{"formula": "gaseous ReI", "xc": "PBE0-D3(BJ)", "remark": "a ground state's spin is unsure", "energy of the quintet relative to the septet [kJ/mol]": 34.2}